{"formula": "PSG with a 1:8 P:Si atomic ratio (modeled as Si32P4O74)", "case": "one Kr atom, saddle-point configuration at one model cell's migration bottleneck, inside a ring containing 7 Si, 2 P and 9 O, centre 1.93 Å from the nearest atom of the guest-free glass, minimum guest–host distance 2.66 Å (Kr–O)", "xc": "r²SCAN+rVV10", "remark": "the glass is a bond-switching model", "krypton partial charge from Bader analysis [e]": 0.02, "largest single-atom displacement of the glass network [Å]": 0.87, "glass strain energy [eV]": 0.99}
{"formula": "densified amorphous SiO2", "case": "one Kr atom, at one cell's bottleneck, in a ring of 7 Si and 7 O atoms, centred 1.91 Å from the nearest atom of the undisturbed glass, closest contact Kr to O 2.63 Å, at the transition state", "xc": "r²SCAN+rVV10", "remark": "the glass is a bond-switching model", "krypton partial charge from Bader analysis [e]": 0.01, "largest single-atom displacement of the glass network [Å]": 0.75, "glass strain energy [eV]": 1.44}
{"formula": "amorphous HfO2", "case": "one Kr atom, at one cell's lowest site, centred 1.68 Å from the nearest atom of the undisturbed glass, closest contact Kr to O 2.65 Å, at rest", "xc": "r²SCAN+rVV10", "remark": "a learned potential made the glass; bonds of the glass change", "krypton partial charge from Bader analysis [e]": 0.00, "largest single-atom displacement of the glass network [Å]": 1.32, "glass strain energy [eV]": 0.99, "host distortion energy retained after the gas is removed [eV]": 0.56}
{"formula": "organosilicate glass (SiCOH) with CH2 as a quarter of its bridges (modelled as Si32C16O48H32)", "case": "one Kr atom, at one cell's lowest site, centred 2.96 Å from the nearest atom of the undisturbed glass, closest contact Kr to H 3.00 Å, at rest", "xc": "r²SCAN+rVV10", "remark": "the glass is a bond-switching model", "krypton partial charge from Bader analysis [e]": 0.00, "largest single-atom displacement of the glass network [Å]": 0.06, "glass strain energy [eV]": 0.00}
{"formula": "Si36O75H6 model of amorphous SiO2 with a 1:6 OH-to-Si ratio", "case": "one Kr atom, saddle point at a single cell's diffusion bottleneck, in an Si12O12 ring, centered 2.28 Å from the closest atom of the guest-free glass, closest contact d(Kr–O) = 2.83 Å", "xc": "r²SCAN+rVV10", "remark": "the glass is a bond-switching model", "krypton partial charge from Bader analysis [e]": 0.02, "largest single-atom displacement of the glass network [Å]": 0.95, "glass strain energy [eV]": 0.40}